At the r2SCAN meta-GGA level, cubic zinc nitride (Zn$_3$N$_2$) (Ia$\bar{3}$) shows a calculated density of 6.49 g/cm³, an energy above the convex hull of competing phases of -23 meV/atom and an E$_{coh}$ per atom of 2.83 eV per atom. In the lab, it shows a density of 6.22 g/cm³ (cubic, 298 K). At the r2SCAN meta-GGA level, cubic BaFeO$_3$ shows a calculated density of 6.55 g/cm³, an energy above the convex hull of competing phases of 67 meV/atom, an E$_{coh}$ per atom of 5.24 eV per atom and a density of states at the Fermi level of 0.11 per eV per atom. Experimentally, BaFeO3 (perovskite type) has a density of 6.303 g/cm³ (X-ray cell volume). According to r2SCAN+rVV10, InSb3O6 (P21) has a calculated density of 5.69 g/cm³, an energy above the convex hull of competing phases of 102 meV/atom and an E$_{coh}$ per atom of 4.28 eV per atom. At the r2SCAN meta-GGA level, GaGe (F-43m) shows a calculated density of 5.08 g/cm³, an energy above the convex hull of competing phases of 179 meV/atom, an E$_{coh}$ per atom of 3.18 eV per atom and a density of states at the Fermi level of 0.56 per eV per atom.